DFT results

formula & system & theory & normal stress at 13.5% elongation [GPa] \\
\hline
Σ3 (55-1)/(117)[1-10] asymmetric tilt grain boundary in fcc Cu & pulled along its normal at 0 K with the lateral lattice held, 53-site bicrystal 2.5 Å across at its narrowest with boundaries 13 Å apart, 450 eV cutoff, strain counted from the clean bicrystal's length, tension positive & RPBE & 10.9 \\